compound  symmetry  case  method  result
orthorhombic Ti3SrBa2O9  Cmmm, orthorhombic  -  DFT (PBE)  computed energy gap 1.77 eV
trigonal NbWSe2Te2  P3m1, trigonal  Ta substituting for Nb, substituted fraction x = 1/4  r2SCAN+rVV10  electronic DOS in a window of about ±0.4 eV centered on the Fermi energy 0.404 states/eV per atom
MgHg2STe2  P3m1  (11-20) surface, 4.5 Å film  r2SCAN meta-GGA  γ_surf 0.17 J m-2
orthorhombic SnCuAg2  Pmn21, orthorhombic  -  DFT (PBEsol)  ΔHf 0.01 eV atom⁻¹